According to r2SCAN, an O atom (bonded to 1 In and 2 Ga; 3.03 Å from the defect) at an O vacancy holding one H (charge -1; as H on metal; the missing O was bonded to 3 In and 1 Ga; nearest metals In at 1.6 Å, In at 1.8 Å, In at 2.2 Å, Zn at 3.5 Å and Ga at 3.6 Å) in InGaZnO₄ in the amorphous state (remark: such values missed their lab check; a learned potential made the glass; metals trap two of the electrons, and in HSE06 such forms are almost never as stable as charge +1) has a quadrupole coupling C_Q of ¹⁷O of 6.15 MHz and a field-gradient asymmetry η of 0.34.